compound; case; theory; remark; quadrupole coupling C_Q of ¹⁷O [MHz]; field-gradient asymmetry η
melt-quenched amorphous InGaZnO4 (quench rate 270 K/ps); O atom (bonded to 3 In and 1 Ga at 1.89 to 2.32 Å), quenched sample no. 6, free of defects; r2SCAN meta-GGA; "such values missed their lab check; a learned potential made the glass"; -4.19; 0.13